Simulation summary

Compound; Symmetry; System; Method; Calculated energy gap [eV]
Sn3Br4I2; P-3m1; -2% biaxial strain in the (0001) plane; HSE; 2.62
MgIrAgIn; F-43m, #216; -; LDA; 0.00